Calculated properties

According to r2SCAN, TlH2PO3 in Pna21 has a bulk-to-shear modulus ratio of 1.70, a compressional wave velocity of 2.22 km s⁻¹, a shear wave velocity of 1.27 km s⁻¹, an average acoustic velocity of 1.41 km s⁻¹, a Debye characteristic temperature of 173 K and a minimum lattice contribution to the thermal conductivity of 0.45 W m-1 K-1.
According to HSE06, C14H9ClN4O2 in P21, no. 4 has a calculated smallest direct gap of 3.01 eV and a calculated Eg^SOC of 3.01 eV.
According to r2SCAN, MnCoPt6 in P4/mmm has an unsigned quadrupole coupling constant (QCC) of Co of 27.6 MHz and a Co NQR frequency ν_NQR (highest line) of 5.90 MHz.
According to r2SCAN+U, rhombohedral lanthanum chromite has an unsigned quadrupole coupling constant (QCC) of Cr of 1.40 MHz, a Cr NQR frequency ν_NQR (highest line) of 0.698 MHz, a main component Vzz of the EFG tensor at O of 4.41 ×10²¹ V/m², an asymmetry parameter of the electric field gradient at O of 0.27, an unsigned quadrupole coupling constant (QCC) of O of 2.73 MHz and an O NQR frequency ν_NQR (highest line) of 0.807 MHz.